{"compound": "O vacancy next to 2 substitutional N on 2 neighboring O sites, near the interface of amorphous Al₂O₃ on amorphous SiO₂", "system": "1.2 Å into the a-Al₂O₃ from interface 1", "method": "r²SCAN", "remark": "one site in one model; one charge is only metastable; includes a wider rearrangement of the stack; an unsure charge correction; the same calculation in HSE06 missed its lab check", "transition level above valence band of amorphous Al2O3 (-2/-3) [eV]": 6.26}